Formula  Symmetry  Functional  Average QTAIM atomic volume of Rb [Å3]  Average QTAIM atomic volume of Au [Å3]  Average QTAIM atomic volume of Sn [Å3]
Rb4Au7Sn2  R-3m  r2SCAN meta-GGA  29.3  31.6  28.6